First-principles data

## AcSBr [Pbca, orthorhombic]
r2SCAN+rVV10 results
density: 5.84 g/cm³
energy above competing phases: 2 meV/atom
cohesive energy: 5.29 eV/atom

## Ti2ZnBi [P4/mmm, tetragonal]
r2SCAN results
volume: 18.8 Å³ per atom

## Ge [P-4m2, tetragonal]
r2SCAN+rVV10 results
net moment: 0.00 μB per atom

## tetradymite-type Bi2TeSe2
HSE06+D3 results
energy of formation: -0.34 eV per atom
measured: formation enthalpy -128 kJ/mol

## NaGeO(OH)3 [R-3, rhombohedral]
the RPA on parting layers (on PBEsol's orbitals, with r2SCAN+rVV10's spacing and relaxation) results
exfoliation energy by the RPA: 130.5 meV/Å²

## (301)-oriented In5Bi3O surface [I4/mcm, tetragonal]
r2SCAN+rVV10 results
surface energy: 0.49 J/m²

## Li2AgGaSiS5 [P21]
HSE06 results
energy of formation: -0.97 eV per atom

## NaTiW5Si12N24 [Pm, monoclinic]
r2SCAN+rVV10 results
bulk modulus: 102 GPa

## Rb2CdO2 [I4/mmm]
G0W0 from r2SCAN (with r2SCAN's spin-orbit coupling added) results
theoretical least direct gap by G0W0 with spin-orbit coupling: 3.82 eV
theoretical excess of the least direct gap over the band gap by G0W0 with spin-orbit coupling: 0.00 eV

## ScHf5S8 [C2/m]
r2SCAN results
shear modulus: 55 GPa
Young's modulus: 140 GPa

## Ge17Se2 [P-3m1, trigonal]
r2SCAN+rVV10 results
bulk modulus: 70 GPa

## Ca2Sc3HfO8 [Pmn21, orthorhombic]
r2SCAN results
net moment: 0.00 μB per atom

## (0001)-oriented NiPdGe surface [P63/mmc, hexagonal], spin-paired calculation
PBEsol results
surface energy: 1.35 J/m²

## Mo17TcS36 [Amm2]
HSE06+D3 results
energy above competing phases: 16 meV/atom

## Ra2Ga2Se5 [Pbca, orthorhombic]
r2SCAN+rVV10 results
bulk modulus: 35 GPa

## ScGa3O6 [Cm]
r2SCAN results
bulk modulus: 168 GPa

## MgGa2SiP4 [I-4]
G0W0 with the Wannier-Mott model (from r2SCAN) results
remark: with the binding by the Wannier-Mott model
theoretical optical gap by G0W0 and the Bethe-Salpeter equation: 2.24 eV
energy of the lowest direct exciton by G0W0 and the Bethe-Salpeter equation: 2.24 eV

## Co6GaB2 [Immm, orthorhombic]
r2SCAN results
shear modulus: 112 GPa
Young's modulus: 287 GPa

## CoB [I41/amd, tetragonal], hydrogen interstitial
r2SCAN results
binding energy of one added H atom: -0.95 eV
volume that one added H atom takes up: 2.1 Å³
change of the cell's net moment with one H atom added: -0.43 μB

## Co15Ru15In2Al28 [P4/mmm]
r2SCAN results
energy of formation: -0.59 eV per atom

## MoCuCd6As16 [I222]
r2SCAN+rVV10 results
theoretical band gap: 0.38 eV

## orthorhombic Zr2WO4(PO4)2
HSE06 results
theoretical least direct gap: 5.30 eV
theoretical band gap with spin-orbit coupling: 5.28 eV

## Zn2Be5O7 [C2]
HSE06 results
theoretical least direct gap: 5.97 eV

## cubic Na2WO4
r2SCAN results
hole self-trapping energy: 0.58 eV
depth of the self-trapped hole's level: 1.46 eV

## Cs2Ga2Te5 [C2/c]
PBEsol results
density: 4.86 g/cm³
energy above competing phases: 22 meV/atom

## GdSiPN4 [I-4, tetragonal]
r2SCAN+U ΔSCF, scaled to measurement results
estimated energy of Ce³⁺'s lowest 4f-5d absorption: 3.00 eV

## Ni19FeO20 [P-1, triclinic]
r2SCAN+U results
shear modulus: 103 GPa
Young's modulus: 266 GPa

## BiZnO2Cl [P21/m]
r2SCAN+rVV10 results
net moment: 0.00 μB per atom

## Nb6AlPb [Pmma]
r2SCAN results
net moment: 0.00 μB per atom

## Pb4Sn11MoTe16 [I4/mmm, tetragonal]
r2SCAN+rVV10 results
theoretical band gap: 0.00 eV

## (01-12)-oriented YScSeS surface [R3m, rhombohedral]
RPBE results
remark: on the Y side of (01−12), next to Sc and Y
barrier to splitting gaseous N2 in RPBE: 0.24 eV
barrier to splitting adsorbed N2 in RPBE: 1.61 eV
transition-state energy for splitting N2 in RPBE: 0.24 eV
energy of N2's fragments side by side in RPBE: -3.99 eV

## Ti3Co4Cu [R-3m, rhombohedral]
r2SCAN results
bulk modulus: 167 GPa